formula, space group, system, functional, remark, result
magnesium nickel oxide (MgNiO3), No. 148, -, PBEsol+DMFT, -, largest lasting moment of a d shell in the paramagnet 0.000 μB; largest instantaneous moment of a d shell 1.180 μB
Cs4Cl3Br, Cmmm, "S substituting for Cl (site 2 of 2), 1 in 12", r²SCAN, -, substitution energy 3.33 eV
CsKZnSn intermetallic, No. 40, -, GGA-PBEsol, -, electron effective mass 0.67 electron masses
strontium tin oxide (Sr2Sn3O8), No. 12, "(110)-oriented surface, 11.1 Å film", r²SCAN+D3(BJ)-ATM, -, electron affinity 3.09 eV
scandium palladium silicide (ScPdSi), No. 62, "(001)-oriented surface, 14.9 Å film", MS0, doubtful: it includes the strain energy of another functional's geometry, surface energy 1.90 J/m²
indium gold antimonide (InAu2Sb), No. 187, -, HSE, -, density of states within about 0.2 eV of the Fermi level 0.278 states/eV per atom; mean Fermi velocity 11.22 10⁵ m/s
InAlTe2, R3m, -, GGA-PBEsol, -, density of states within about 0.2 eV of the Fermi level 0.253 states/eV per atom; mean Fermi velocity 6.236 10⁵ m/s; shear modulus (Hill average) 23.52 GPa; Young's modulus (Hill average) 59.31 GPa; elastic constant C11 71.37 GPa; elastic constant C12 29.04 GPa
Co4Si5, P21/m, "Ru substituting for Co (site 1 of 4), 1 in 16", GGA-PBEsol, -, density of states within about 0.4 eV of the Fermi level 0.417 states/eV per atom